Calculated properties

Formula & System & Method & Remark & Result \\
\hline
clean (110)-oriented GaAs surface & C atom (bonded to 3 H and N; one of 6 alike) of intact adsorbed HfCp(NMe2)3, coverage 0.74 per nm² & r2SCAN ΔSCF on r2SCAN+rVV10 geometries & its lab check passed, but had no case like this & binding energy Eb of the carbon 1s level with respect to the vacuum level of the surface without adsorbates (calibrated to one measured line) 290.28 eV \\
Si-O bond breaking by H₃PO₄(aq) in SiO₂ modeled as a SiF₃-OSiH₃ cluster & 4 further explicit waters, etchant at 1 mol/L, associative path & ωB97M-V/SMD//B3LYP-D4 & this method missed its lab check & TS4 Gibbs energy ΔG referenced to the separate reactants at 25 °C (transfer of hydrogen) 26.2 kJ mol⁻¹; ΔG for forming the fourth intermediate, an adduct, from the isolated reactants at 25 °C 18.3 kJ mol⁻¹; Gibbs free energy at 25 °C of the fifth transition structure (breaking Si–O bond) referenced to the infinitely separated reactants 38.5 kJ mol⁻¹; Gibbs free energy change from the separated reactants to the product complex at 25 °C 29.4 kJ mol⁻¹ \\